Computed values

Calculations on a Ga atom (bonded to 4 O; 3.30 Å from the defect) at an O vacancy holding one H (charge -1; as H on metal; the missing O was bonded to 1 In, 1 Ga and 2 Zn; nearest metals Zn at 1.6 Å, Zn at 1.9 Å, Ga at 2.2 Å, In at 2.6 Å and Ga at 3.0 Å) in amorphous InGaZnO4 cooled from the melt at 3 K/ps with HSE06 on r²SCAN geometries (remark: such values missed their lab check; a learned potential made the glass; metals trap two of the electrons, and in HSE06 such forms are almost never as stable as charge +1) yield a C_Q(⁷¹Ga) of 23.1 MHz.